Simulation summary

Compound & Symmetry & Theory & Result \\
\hline
Yb3SbBr3 & Pm-3m & HSE06 & computed smallest direct band-gap energy E_g,dir 1.39 eV; computed E_gap with SO coupling 1.12 eV; computed min. direct gap (incl. SOC) 1.12 eV \\
Eu2MnH6 & Fm-3m & r2SCAN & magnetization M 0.0 Bohr magnetons per atom \\